First-principles data

* CaPt2AlSn in P4/nmm: vdW-DF3-opt2 theoretical bandgap energy 0.00 eV
* C6H10Cl4N4Pt in P-1: DFT (LDA) theoretical bandgap energy 2.18 eV